Simulation summary

We ran PBEsol on Mg3F2Br4 (I4/mmm, #139) (remark: doubtful: it includes the strain energy of another functional's geometry) and found that its E_form is -2.1 eV/atom.

We ran PET-MAD-S 1.6 (machine-learned potential) on In2GaAl2P5 (Cm, #8) and found that its E_form is -0.5 eV/atom.